Calculated properties

the Fe1 Ge1 V2 (210) surface (P4_2/mmc) was studied in r2SCAN meta-GGA, where its specific surface energy equals 2.2 J m-2.

Within r2SCAN meta-GGA, the As12 Be8 Bi1 P3 Sn8 (111) surface (C2) (remark: may be polar) is found to have a specific surface energy of 0.8 J m-2.

The (100) surface of Bi2O2(TeO3) (Aem2) was studied in r2SCAN meta-GGA, where its specific surface energy equals 0.2 J m-2.

the B1 Pd5 (11-2) surface (P2_1/c) was studied in r2SCAN meta-GGA, where its specific surface energy equals 1.7 J m-2.